Simulation summary

compound & space group & theory & interband ε2 at 3 eV & interband ε2 at 5 eV \\
\hline
ErAgSn & #186 & r2SCAN & 13 & 7.8 \\
Ce2Ir3Be & #166 & r2SCAN & 25 & 10 \\
Ca6MgNi & R-3m & r2SCAN & 2.3 & 2.4 \\
Y4PdGa12 & #229 & r2SCAN & 16 & 7.5 \\